Computed values

| Crystal | Case | Functional | Remark | Result |
|---|---|---|---|---|
| gaseous Zr(NCO)(OMe)3 | name: (isocyanato)trimethoxozirconium | binary-encounter-Bethe (BEB) theory on Hartree-Fock orbitals with an ωB97M-V threshold | not checked against measurements; Hartree-Fock's electronic state may differ from DFT's | peak electron-impact TICS 20.4 Å²; peak position of the electron-impact ionization cross section 88 eV |
| Σ99 (771)[1-10] symmetric tilt grain boundary in fcc Rh | - | r2SCAN + Landauer transport | this method missed its lab check; a lower structure may exist | AR 0.374 fΩ m²; electron reflection coefficient R (mean) 46.4 %; G/A (Landauer) 1.240 ×10¹⁵ S/m² |